Ge$_3$Sc$_2$Se$_3$Te$_3$ [R3m], +2.4% biaxial strain in the (0001) plane by r2SCAN+rVV10 → cell parameter a 4.029 angstrom, unit cell dimension c 64.02 angstrom, density ρ 5.133 g/cm³, mean nearest-neighbour (NN) spacing 2.738 angstrom, min. Te–1NN distance 2.749 angstrom, largest Te–ligand distance in the first coordination shell 2.771 angstrom
sodium selenide (Na$_2$Se) [Cmcm], on the lattice of Ag2Se by PBEsol → elastic-constant Debye temperature T$_D$ 212.3 K
hafnium zirconium selenide (HfZr$_2$Se$_6$) [P$\bar{3}$1c] by HSE06+D3 → theoretical band gap 1.05 eV
NdRh2Cd [Pmma, #51] by MACE-MPA-0 (machine-learned potential) (remark: without LO-TO splitting) → highest phonon wavenumber at q = 0 (without LO–TO splitting) 187 cm^-1